Computed values

Task: estimate the hybrid DFT (HSE06) result for the V_Al–Sc_Al complex in AlN (charge 0, spin 3/2, about Cs symmetry, nucleus: Al with 4 N at 1.87 to 1.89 Å, 1.87 Å from the atom with the most spin, mean of 2 alike, the lower in isotropic coupling's size of 2 such).
Answer: ²⁷Al nuclear quadrupole coupling constant (NQCC) -2.54 MHz, asymmetry of the EFG tensor 0.84, Voronoi spin population of the atom -0.001 electrons, integrated s spin density inside the atomic PAW sphere -0.003 electrons, p-orbital spin population in the atom's PAW sphere -0.004 electrons and N_d↑ − N_d↓ in the atom's PAW sphere 0.004 electrons